Computed values

AlPt (P2_13), 0.2 atomic percent excess platinum; r2SCAN + dilute-defect thermodynamics (remark: this method missed its lab check on diffusion in compounds; a lower path may exist); Q_eff for diffusion via divacancies at 300 °C, E_f + Em: 4.11 eV
gas-phase silylation reaction SiH3N(CH3)2 + SiH2Cl2 → CH3N(CH3)SiH2SiHCl2 + H2; PW6B95-D3(BJ)//ωB97X-D3(BJ) (remark: not checked against measurements); ΔH_rxn at 298 K: 5.3 kJ mol⁻¹
reduction [Sb(OH)6]⁻ + 2 H⁺ + 2 e⁻ → [Sb(OH)4]⁻ + 2 H2O in aqueous solution; r2SCAN-D4/SMD//B3LYP-D4 with 12 explicit outer waters (remark: the method's mean absolute error on like measurements is 0.30 V); E° vs SHE: 0.23 V
the gas-phase reaction Rh(acac)3 + H2O → Rh(OH)(acac)2 + Hacac, acac: acetylacetonato; PBE0-D3(BJ) (remark: not checked against measurements; the saddle lies below the separated products; a lower saddle may have been missed; the barrier from the reactants' complex may be much higher); enthalpy of activation at 298 K (one step, relative to separated reactants): 102.9 kJ mol⁻¹; entropy of the transition state relative to the separated reactants at 298 K and 1 bar, single step: -136 J/(mol K)
anatase TiO2 with 1 Al for Ti and 1 Cl for O in 8 formula units, lowest arrangement found, stress-free, space group P1; HSE06 on r2SCAN+rVV10 geometries (remark: not checked against measurements); calculated band gap: 3.7 eV
zinc-blende SiC, Al on the C site (Al_C), charge state +1, 2 unpaired electrons, free-carrier scattering neglected, defect concentration 1 × 10²⁰ cm⁻³; PBEsol (partly with r2SCAN force constants) + T-matrix and Boltzmann transport (remark: the same calculation in r2SCAN missed its lab check on dopants that give free carriers; the defect's scattering is probably a little low; leaves out scattering by the defect's spin or reorientation; may not be converged in the phonon mesh; rough, as its electronic state depends on the k-points; sensitive to a small gap between the defect's levels); kL (T = 300 K, boundary scattering length 20 nm): 25.3 W m-1 K-1; kL (T = 300 K, boundary scattering length 100 nm): 48.6 W m-1 K-1; kL (T = 300 K, boundary scattering length 1000 nm): 76.2 W m-1 K-1
AlN (wurtzite), B content 16.7% of cation sites, (0001)-oriented film at +1% biaxial strain, single Al40B8N48 special quasirandom structure, monodomain; r2SCAN meta-GGA (remark: the same calculation in r2SCAN+rVV10 missed its lab check); effective d33 of a film clamped by its substrate, along the film normal: 3.82 pm/V
methylated amorphous SiO2 with 2.8 Si-CH3/nm² and 1.4 OH/nm² (model of SiOCH), reaction C5H9O2* + H2 → tBuCOOH + H* at a full inhibitor layer of pivalic acid (bound by tBuCOOH + OH* → C5H9O2* + H2O; 0.7 per nm²), supercell area 1.45 nm², p_gas = 10 Pa; transition-state theory on r2SCAN+rVV10 (remark: this method missed its lab check on layers' densities and losses; one patch of a glass that a learned potential made; the slab may have a lower form); Arrhenius activation energy of the reaction from the adsorbed state at 250 °C: 1.75 eV; log10 of the forward prefactor in s⁻¹ at 250 °C, with the adsorbed state as the initial state: 9.1; log10 of the forward rate constant from the adsorbed state (s⁻¹) at 250 °C: -7.7; log10 of the reverse rate constant in s⁻¹ at 250 °C: 4.5; log10 of the fraction of impinging molecules that react at 250 °C: -19.8
gaseous SiMeCl3⁻, doublet, anion of: trichloro(methyl)silane; ωB97X-D3(BJ); Si partial atomic charge (Hirshfeld): 0.15 e; total Hirshfeld charge of the methyl group: -0.19 e; minimum Hirshfeld atomic charge q(Cl): -0.36 e; most positive stockholder (Hirshfeld) charge of any Cl atom: -0.24 e; Si Hirshfeld spin population: 0.55; Hirshfeld spin population ρs(CH₃): 0.04
clean Cu(111), tetrakis(ethylmethylamido)hafnium adsorbed on a full inhibitor layer of butanethiol (bound by BuSH → C4H9S* + ½ H2; 6.1 per nm²), A = 1.48 nm² per cell; rev-vdW-DF2//r2SCAN+rVV10 (remark: not checked against measurements); molecular E_ads, negative for exothermic adsorption: -0.53 eV
(01-12) surface of α-AlF3 at its hexacoordinate site, ligand transfer F* + Hhfac → hfac* + HF, which hands hfac to a top Al atom (originally bonded to 6 F), surface area of 1.92 nm² per cell; transition-state theory on r2SCAN+rVV10 (remark: this method missed its lab check on barriers); log10 k (k in s⁻¹) at 150 °C, starting from the adsorbed state: -2.4; log10 k (k in s⁻¹) at 250 °C, starting from the adsorbed state: 0.6; log10 k (k in s⁻¹) at 350 °C, starting from the adsorbed state: 2.7
a-InGaZnO4 at a low density of 5.53 g/cm³, Zn atom (bonded to 4 O at 1.94 to 2.07 Å), quenched structure 5, no defects; r2SCAN with semicore states (remark: such values missed their lab check; a learned potential made the glass); ⁶⁷Zn quadrupolar coupling constant C_Q: 21.2 MHz
a free-standing (011) film of 8 cation layers cut from polar orthorhombic (Pca21) Hf0.5Zr0.5O2, polar axis c, Hf and Zr in alternate planes, with 1 × (OH⁻ added on the positive face and H⁺ added on the negative face) per 37 Å² cell; one-shot HSE06 on r2SCAN+rVV10 orbitals and geometries (remark: not checked against measurements; rough, as the bare film leaves this phase); ΔE_rxn per pair of charges added to the faces (clean-slab reference, H2O consumed, exothermic if negative): -0.778 eV
the aqueous conversion of [Co(CO3)(H2O)4] (distorted octahedral, quartet, ligand bound by 2 O) to [Co(CO3)(H2O)3] (trigonal bipyramidal, quartet, ligand bound by 2 O), balanced by liquid water; ligand, in any protonation state: carbonate; ωB97M-V/SMD//B3LYP-D4 with no outer waters (remark: not checked against measurements); standard Gibbs free energy change at 25 °C: 12.1 kJ mol⁻¹
aluminum and fluorine co-doped monoclinic Hf0.5Zr0.5O2 (P21/c) with cation-site and anion-site dopant fractions of 12.5% and 6.25% respectively, fully relaxed, single Hf14Zr14Al4O60F4 SQS; r2SCAN meta-GGA (remark: not checked against measurements); minimum pseudocubic lattice parameter: 5.092 Å; intermediate-length cell edge in the pseudocubic setting: 5.114 Å; longest cell edge in the pseudocubic setting: 5.348 Å
the gas-phase reaction cyclo[C(CH2CH3)CH2CH2CH2CH] → cyclo[C(CH2)CH2CH2CH2CH] + CH3; CCSD(T)//PBE0-D3(BJ); enthalpy of reaction at 298 K: 312.4 kJ mol⁻¹
N on O's site in amorphous In-Ga-Zn oxide (In:Ga:Zn = 2:1:3), at an O site originally bonded to Ga at 1.89 Å, In at 2.09 Å, In at 2.19 Å; HSE06 (relaxed in HSE06) (remark: a learned potential made the glass; not checked against measurements, and a related check on crystals missed; one site in one model; may include the glass's own relaxation); trap depth Ec − Et (0/+1): 0.33 eV; trap depth Ec − Et (-1/0): 0.35 eV; trap level Et − Ev (-1/+1): 1.84 eV; trap level Et − Ev (0/+1): 1.85 eV; trap level Et − Ev (-1/0): 1.83 eV
e + GaFI → I + GaF+ + 2e (dissociative ionization, gas phase); PBE0-D3(BJ)//ωB97X-D3(BJ) (remark: not checked against measurements); thermodynamic threshold (T = 0 K): 11.38 eV
ZnSe (F-43m), slip by 1/2[1-10] on (111), shuffle plane, 3% compression along the slip-plane normal, work done against that constant stress included; r2SCAN meta-GGA (remark: not checked against measurements); unstable stacking fault energy γ_usf with relaxation only normal to the slip plane: 878 mJ/m²; fractional slip displacement at the energy maximum, relaxed only along the plane normal: 0.5; maximum restoring stress, relaxation along the plane normal only: 7.43 GPa
gas-phase reaction AuMe3(vtms) → AuMe3 + SiMe3(vinyl), vtms: vinyltrimethylsilane; a collision-limit estimate on PBE0-D3(BJ) (remark: not checked against measurements); log10 k∞ (s⁻¹), upper bound, 200 °C: 10.5; log10 k∞ (s⁻¹), upper bound, 300 °C: 12.1
BN(CH3)2(a) → N(CH3)2(a) + B(a) on the Mo(111) facet; harmonic transition-state theory on r2SCAN+rVV10//rev-vdW-DF2 (remark: the same calculation in rev-vdW-DF2 missed its lab check on barriers); base-10 logarithm of the forward reaction rate constant in s⁻¹ at 200 °C: 1.9; base-10 logarithm of the forward reaction rate constant in s⁻¹ at 300 °C: 3.9; base-10 logarithm of the forward reaction rate constant in s⁻¹ at 400 °C: 5.3
SiH3SiH2 adsorbed on Ni/Si-terminated NiSi(111) precovered with 1.9 (Cp) per nm², 1.54 nm² cell; rev-vdW-DF2 (remark: this method missed its lab check on clean surfaces; the clean surface's cell may differ in width); coverage-induced change in adsorption energy from the clean surface (positive if weaker): -0.07 eV
gas-phase oxidative-addition pathway from W(CO)5 + HCl to WHCl(CO)5; CCSD(T)//ωB97X-D3(BJ) (remark: the same calculation in ωB97M-V missed its lab check on activation energies; its basis overbinds saddles with such heavy atoms, so the barrier is probably too low); Δ‡H at 298 K (singlet PES, referenced to separated reactants): -30.1 kJ mol⁻¹
gas-phase reaction SeH(OH) → Se + H2O; ωB97M-V//PBE0-D3(BJ) in PySCF (remark: not checked against measurements; the products need a change of spin); ΔH‡_298K for a single step: 181.1 kJ mol⁻¹
monoclinic P21/c Hf0.5Zr0.5O2 co-doped with Ga (3.12%) and Ta (3.12%) on the cation sublattice, fully relaxed, single Hf15Zr15GaTaO64 SQS; r2SCAN+rVV10 (remark: not checked against measurements); total energy difference with respect to the polar Pca2_1 polymorph: -38.7 meV per formula unit
one tin atom on free-standing graphene with a single carbon vacancy whose 3 rim atoms are replaced by nitrogen; r2SCAN+rVV10 (remark: this method missed its lab check); binding strength at the deepest site, measured from the isolated atom (positive if bound): 4.57 eV; ΔETS for atom permeation, referenced to the gas-phase atom: 0.85 eV; energy change on moving one Sn atom from the bulk to its most stable site: -1.18 eV; energy relative to bulk Sn at the transition state for passing through: 4.24 eV; energy relative to an adatom on the pristine sheet at its deepest site: -4.10 eV; saddle-point energy for permeation through the sheet, relative to an adatom on the pristine sheet: 1.31 eV
amorphous indium gallium zinc oxide with an atomic ratio of In:Ga:Zn = 5:1:3, O atom (of a hydroxyl; neighbours Zn at 2.03 Å (which has 4 O), In at 2.36 Å (6 O), In at 2.39 Å (6 O); H at 0.969 Å; 0.97 Å from the defect) at interstitial H (charge +1; as a hydroxyl; nearest metals Zn at 2.4 Å, In at 2.7 Å, Ga at 2.8 Å, In at 2.8 Å and Zn at 3.0 Å), spectral broadening 1 eV, measured ZnO peak used as the energy calibration standard; r2SCAN with half a core hole (remark: not checked against measurements; a learned potential made the glass); O K-edge σ_abs at peak 1 of 2: 1.12 Mb; O K-edge absorption cross section at the 2nd of 2 peaks: 1.13 Mb
dissociative electron capture by gaseous S3 to give S2⁻ and atomic sulfur, parent molecule: trisulfur; PBE0-D3(BJ)//ωB97X-D3(BJ) (remark: not checked against measurements); thermodynamic threshold (T = 0 K): 0.98 eV
initially bare Ru(0001), after adsorbing 11.9 F per nm², 0.76 nm² cell; RPBE//r2SCAN+rVV10 (remark: r2SCAN+rVV10 missed its lab check on level shifts); surface work function: 6.99 eV; change in work function from the unmodified surface: 2.19 eV
gas-phase reaction SiCl3(CH2CH2CH3) + cyclo[OSiH2OSiH2] → SiCl2(CH2CH2CH3)(OSiH2OSiH2Cl), second reactant: a molecular model of a siloxane ring of two Si; surface modeled: silica; ωB97X-D3(BJ); r(Si···Cl) in the product (cleaved bond): 3.94 Å; residual Si···Cl Mayer bond order in the product after cleavage of that bond: 0.00; distance between the newly bonded Si and O atoms in the product: 1.62 Å; Si–O Mayer bond order in the product (new bond): 1.20; distance between the newly bonded Si and Cl atoms in the product: 2.05 Å; Si–Cl Mayer bond order in the product (new bond): 1.12
BuSH adsorbed on TiN(111), with a full layer of NH in the places of the next N, molecular adsorption, coverage 1.08 nm⁻²; r2SCAN+rVV10 (remark: an idealized termination); Bader charge on the adsorbate (net, positive for electron loss): -0.01 e; work function shift upon adsorption: 0.29 eV
bridged organosilica glass (SiCOH) with 25% CH2 and 75% O bridges (simulated as Si32C16O48H32), one HCl molecule, one amorphous cell, at the diffusion path's bottleneck, nearest atom 1.45 Å from its center in the gas-free matrix, minimum penetrant–matrix distance H–O 1.93 Å; r2SCAN+rVV10 (remark: not checked against measurements; the glass is a bond-switching model; what the saddle joins is unconfirmed; a lower path may be missing; the top is approximate, as no saddle converged); ETS − E_gas for permeation (TS: highest point of the easiest path through the glass, gas: free-gas reference state): 0.47 eV; ETS − E_min for diffusion (TS: highest point of the easiest path through the glass, min: lowest-energy site): 0.98 eV; zero-point energy correction to the permeation barrier: 0.06 eV